Computed values

formula, system, theory, remark, isotropic ¹³C hyperfine coupling constant [MHz], b(¹³C) (where A∥ = a + 2b) [MHz], integrated spin magnetization in the atom's Voronoi volume [electrons]
4H-CSi, "titanium–fluorine complex (Ti_Si–F_i), 4H polytype, charge 0, spin 1/2, on the quasi-cubic site of Si, about Cs symmetry, nucleus: C with 4 Si at 1.86 to 1.89 Å, 3.86 Å from the atom with the most spin, mean of 2 alike", DD-PBE0 on HSE06 geometries, this charge is never the stable one, 17.4, 0.82, 0.009